Simulation summary

CaZrNb2B8 (Immm) / HSE / density of states within about 0.4 eV of the Fermi energy: 0.137 states/eV per atom
V4Fe3W (Im-3m) / PBEsol+SOC / density of states within about 0.4 eV of the Fermi energy: 1.107 states/eV per atom / largest atomic spin magnetic moment: 1.265 Bohr magnetons / maximum absolute m_orb over all atomic sites: 0.034 Bohr magnetons
Ti6Zn2Al3In (I4mm) / r2SCAN+SOC / density of states within about 0.4 eV of the Fermi energy: 0.817 states/eV per atom
Ag4Cu4Bi3Sb (P-43m) / r2SCAN-L / density of states within about 0.4 eV of the Fermi energy: 0.380 states/eV per atom / ΔH_mix relative to AgCuSb (F-43m) and AgCuBi (F-43m): -0.490 meV/atom
PbGe5 (P-4m2) / r2SCAN+rVV10 / density of states within about 0.4 eV of the Fermi energy: 0.100 states/eV per atom
Mg6Ga3Si2Ge (C2), -2.4% (001) biaxial strain / r²SCAN / density of states within about 0.4 eV of the Fermi energy: 0.176 states/eV per atom / E_strain: 10.48 meV/atom / mean in-plane stress (negative in compression): -3.601 GPa
SrPtSn3 (Fmm2) / GGA-PBEsol / density of states within about 0.4 eV of the Fermi energy: 0.331 states/eV per atom / highest zone-center phonon frequency of the computed cell: 197.8 cm⁻¹
Ti3Fe2Ni (P4/mmm) / DFT-LDA / density of states within about 0.4 eV of the Fermi energy: 0.929 states/eV per atom